Computed values

## PbMnCl2I2 (space group P2/m), sheet, 1 layer
PBE+D3(BJ) results
E_vac − E_CBM: 4.06 eV

## Sn₃STe₂ (space group P3̄m1)
MACE-MPA-0 (machine-learned potential) results
c44: 31.96 GPa
νH: 0.294
aggregate compressional wave velocity VP: 3.419 km s⁻¹
transverse sound velocity vt of the polycrystalline aggregate: 1.845 km s⁻¹
θD from elastic constants: 197.3 K

## pyrochlore In₂Si₂O₇
DFT (PBE) results
formation enthalpy: -2.09 eV/atom

## IrCoSi₂, slab cut parallel to the (001) plane, ca. 9 Å thick, outermost iridium exchanged for palladium
DFT (PBE) results
average distance from each atom to its closest neighbor: 2.369 Å
thickness between the outermost atoms: 7.733 Å
minimum distance d_min from a substitution site to any atom in the rest of the slab: 2.408 Å

## Al₂AsI (space group Cm)
PET-OMat-S (machine-learned potential) results
remark: doubtful: it includes the strain energy of another functional's geometry
formation enthalpy: -0.22 eV/atom

## In₂Ga₂AsP₃ (space group Fmm2)
DFT (PBEsol) results
ρ_calc: 4.788 g cm⁻³
average distance from each atom to its closest neighbor: 2.428 Å
unit-cell parameter a: 8.039 Å
b lattice parameter: 8.067 Å
unit-cell parameter c: 11.49 Å
average bond length from P to its 4 closest atoms: 2.457 Å

## CuAu-I-type Ga₂SbAs
PBE+D3 results
excess enthalpy over a mechanical mixture of F4̄3m GaSb and F4̄3m GaAs: 29.55 meV atom⁻¹

## HfZrCN (space group R3m)
DFT (PBE) results
DOS within ~0.2 eV of EF: 0.238 states/eV per atom
mean magnitude of the group velocity on the Fermi surface: 8.643 10⁵ m/s

## TiV₂W₃N₆ (space group Imm2)
LAK results
remark: doubtful: it includes the strain energy of another functional's geometry
excess enthalpy over a mechanical mixture of Imm2 VWN₂ and Imm2 TiWN₂: -0.657 meV atom⁻¹

## zircon-type ScPO₄ (space group I4₁/amd), (110) surface plane, 4.7 Å thick
DFT (PBEsol) results
IP: 7.85 eV

## SnPbPt₂S₃Se₅, freestanding sheet
DFT (PBEsol) results
remark: doubtful: it includes the strain energy of another functional's geometry
mixing energy relative to isostructural Sn₂Pt₂S₃Se₅ and Pb₂Pt₂S₃Se₅ sheets: 2.047 meV atom⁻¹

## CuAg₇O₄ (space group R3̄m)
DFT (PBE) results
unit-cell parameter a: 6.999 Å
unit-cell parameter c: 15.11 Å